Simulation summary

Ru(0001) (clean surface), reaction RuO4 → RuO3* + O* at a full inhibitor layer of 1,2,4-triazole (bound by triazole → C2H3N3*; 3.8 per nm²), less one molecule per cell,, simulation cell cross-section 1.57 nm² by r2SCAN+rVV10 (remark: not checked against measurements) => ΔE_rxn (separated reactants → adsorbed products) -5.49 eV
a-In2O3, O atom (neighbours In at 2.09 Å (which has 6 O), In at 2.15 Å (5 O), In at 2.17 Å (5 O), In at 2.22 Å (6 O)), no defects, quench #4, broadening = 1 eV, energy calibrated to expt. ZnO peak by r2SCAN with half a core hole (remark: such values missed their lab check; a learned potential made the glass) => O K-edge absorption threshold (taken at a cross-section of 0.25 Mb) 531.46 eV, O K-edge XAS centroid (528–548 eV) 538.67 eV, energy position of peak 1 of 4 in the O K-edge X-ray absorption near-edge structure 533.3 eV, O K-edge absorption peak energy (2nd of 4 peaks) 535.6 eV, energy of the 3rd of 4 peaks in the O K-edge XAS spectrum 537.8 eV, O K-edge NEXAFS peak position (4th of 4) 539.9 eV
monoclinic HfO2 (P21/c), N on O's site next to Si on Hf's site, charge 0, spin 1/2, on the O site with 4 Hf at a mean 2.20 Å, about C1 symmetry, nucleus: Si with 3 O at 1.65 to 1.71 Å and 1 N at 1.77 Å, part of the defect, 1.77 Å from the atom with the most spin by r2SCAN on HSE06 geometries (remark: this charge is never the stable one) => Voronoi spin population of the atom -0.006 electrons
amorphous InGaZnO4 (cooled at 3 K/ps), O atom (bonded to 2 In, 1 Ga and 1 Zn; 3.71 Å from the defect) at interstitial H (charge -1; as H on metal; nearest metals In at 1.9 Å, Zn at 1.9 Å, Zn at 2.5 Å, In at 3.2 Å and In at 3.3 Å) by LAK on r2SCAN geometries (remark: such values missed their lab check; a learned potential made the glass; usually not the lowest form at this charge; includes a lasting rearrangement of the glass) => ¹⁷O quadrupolar coupling constant C_Q 1.55 MHz
H interstitial near the amorphous HfO2/amorphous In3GaZn2O8 interface, distance to interface 1 = 3.0 Å, in a-In3GaZn2O8, CN(O) = 1 at q = +1, CN(Ga) = 1 and CN(In) = 1 at q = -1 by HSE06 (remark: one site in one model; one charge is only metastable; this method missed its lab check) => E(+1/0) − EV, with EV of amorphous In3GaZn2O8 5.23 eV, separation between the amorphous In3GaZn2O8 conduction-band edge and the +1/0 trap level, EC − Et -2.97 eV, E(+1/0) − EV, with EV of amorphous HfO2 5.53 eV, separation between the amorphous HfO2 conduction-band edge and the +1/0 trap level, EC − Et 0.03 eV, E(+1/-1) − EV, with EV of amorphous In3GaZn2O8 3.33 eV, separation between the amorphous In3GaZn2O8 conduction-band edge and the +1/-1 trap level, EC − Et -1.06 eV
amorphous SiO2 surface with an OH density of 4.1 nm⁻², reaction [C8H11O2Si]* + Mo(CO)6 → [C8H11O2Si]Mo(CO)5* + CO at a full inhibitor layer of trimethoxy(phenyl)silane (bound by SiPh(OMe)3 + H* → SiC8H11O2* + CH4O; 2.1 per nm²), less one molecule per cell,, simulation cell cross-section 1.45 nm² by r2SCAN+rVV10 (remark: one patch of a glass that a learned potential made; the reference layer relaxed to a lower form; the slab has a lower form) => QTAIM charge of the reacting O atom at the transition state -1.41 e, QTAIM charge of the reacting Mo atom at the transition state 1.45 e, QTAIM charge of the reacting C atom at the transition state 1.16 e
cubic C (Fd-3m), Tc substitutional, lowest formation energy configuration for each q by r²SCAN => relaxation volume ΔV_rel of the +1 charge state, Fermi energy at the valence band edge 13.5 Å^3, relaxation volume in charge state +1 with the Fermi level at the conduction band minimum 14.4 Å^3, slope of defect formation energy vs. (001) biaxial tensile strain, charge state +1, Fermi level at VBM -681 meV/%, formation energy change per unit tensile strain under [110] uniaxial stress, q = +1, EF at the valence band maximum -336 meV/%
pristine (10-10) facet of β-phase Si3N4, etch step *NH + HBr(g) → Br (on 1 Si) + *NH-H (HBr splitting its H-Br bond; once the site has reacted with 1 HBr), supercell cross-section 1.32 nm² by RPBE//r2SCAN+rVV10 (remark: not checked against measurements) => adsorption energy ΔE_ads of the unreacted species (more negative = more strongly bound) -0.09 eV
a-InGaZnO (In:Ga:Zn = 1:1:4), O atom (bonded to 4 Zn at 1.89 to 2.08 Å), defect-free quenched configuration #2 by LAK on r2SCAN geometries (remark: such values missed their lab check; a learned potential made the glass) => ¹⁷O quadrupolar coupling constant C_Q -0.97 MHz
I transfer from Al(Me-amd)I* to the Al/Co-terminated CoAl(110) surface to give Al(Me-amd)* and I*, Me-amd: N,N'-dimethylacetamidinate by RPBE//rev-vdW-DF2 (remark: a bond is so stretched that an adsorbate may be little more than its pieces) => activation energy from the adsorbed reactant 0.13 eV
substitutional aluminum (Al_Ga) with additional fluorine near the a-Al2O3/a-InGaZnO4 heterointerface, 6.3 angstroms inside the InGaZnO4 (amorphous) from interface 1 by TASK (remark: one site in one model; shallow levels aren't counted) => equilibrium charge state for EF = E_VBM of a-InGaZnO4 0.00 e, charge state of lowest formation energy at the conduction band minimum of amorphous InGaZnO4 -1 e
beta-Ga2O3 (C2/m), Li on Ga's site, tetrahedral Ga site, charge -2, no free-carrier scattering, averaged over directions by HSE06 (partly with r2SCAN force constants) + T-matrix and Boltzmann transport (remark: the same calculation in r2SCAN missed its lab check on dopants that give free carriers; the defect's scattering is probably a little low; the change in the bonds probably reaches beyond the atoms calculated) => phononic thermal conductivity at 300 K with 1 × 10¹⁷ defects per cubic centimeter 16.2 W/m-K, kL (300 K, defect conc. 1e18 cm⁻³) 16.2 W/m-K, κL at 300 K with 1 × 10¹⁹ defects/cm³ 16.0 W/m-K, lattice contribution to the thermal conductivity at 300 K with 1 × 10²⁰ defects per cm³ 14.4 W/m-K, kL (300 K, defect conc. 1e21 cm⁻³) 9.11 W/m-K